Simulation summary

an uncharged 180° domain wall in an NbOI2-type monolayer of NbOCl2, at +2% strain along the metal-oxygen chain axis with the other axis held, started within a pair of chains, two walls per 2 cells
functional: r²SCAN+rVV10
remark: not checked against measurements; the wall may be at a saddle, and functionals differ widely
wall energy (negative if stripes are preferred): 1.64 meV/Å
peak polar displacement between the walls as a share of the uniform layer's: 0.98

uncharged 180° domain wall in a CuInP2S6-type monolayer of CuInP2S6, at -2% biaxial strain, started between two rows of mobile ions, two walls per 4 cells
functional: LDA
remark: not checked against measurements; the wall may be at a saddle, and functionals differ widely
wall energy (negative if stripes are preferred): -6.09 meV/Å
wall width (from the steepest gradient between rows): 5.1 Å
peak polar displacement between the walls as a share of the uniform layer's: 1

uncharged 180° domain wall in an SnS-type monolayer of SnSe, at +2% strain along the armchair axis with the other axis held, started on a row with an upper metal, two walls per 10 cells
functional: r²SCAN+rVV10
remark: not checked against measurements; the wall may be at a saddle, and functionals differ widely
wall energy (negative if stripes are preferred): 61.11 meV/Å
wall width (from the steepest gradient between rows): 6.7 Å
peak polar displacement between the walls as a share of the uniform layer's: 0.99

uncharged 180° domain wall in an NbOI2-type monolayer of NbOBr2, started between two pairs of chains, two walls per 2 cells
functional: r²SCAN+rVV10
remark: not checked against measurements; the wall may be at a saddle, and functionals differ widely
wall energy (negative if stripes are preferred): 0.15 meV/Å
peak polar displacement between the walls as a share of the uniform layer's: 0.99

uncharged 180° domain wall in a CuInP2S6-type monolayer of CuInP2Se6, started between two rows of mobile ions, two walls per 4 cells
functional: LDA
remark: not checked against measurements; the wall may be at a saddle, and functionals differ widely
wall energy (negative if stripes are preferred): -12.46 meV/Å
wall width (from the steepest gradient between rows): 6.9 Å
peak polar displacement between the walls as a share of the uniform layer's: 1.05